First-principles data

a-SiO₂ slab with 4.1 surface OH per nm², reaction [C6H4N3]* + MoCl5 → Cl* + [C6H4N3]MoCl4 at a full inhibitor layer of benzotriazole (bound by benzotriazole + OH* → C6H4N3* + H2O; 2.1 per nm²), cell footprint 1.45 nm²
functional: rev-vdW-DF2//r²SCAN+rVV10
remark: not checked against measurements; one patch of a glass that a learned potential made; the slab has a lower form
reaction energy between isolated reactants and isolated products: 0.59 eV

amorphous InGaZnO4 of low density (5.24 g/cm³), O atom (neighbours Zn at 1.91 Å (which has 4 O), Zn at 1.97 Å (4 O), In at 2.11 Å (6 O)), defect-free, quenched sample 3
functional: LAK ΔSCF on r²SCAN geometries
remark: not checked against measurements; a learned potential made the glass
O 1s binding energy relative to the average for oxygen in the defect-free film: -0.80 eV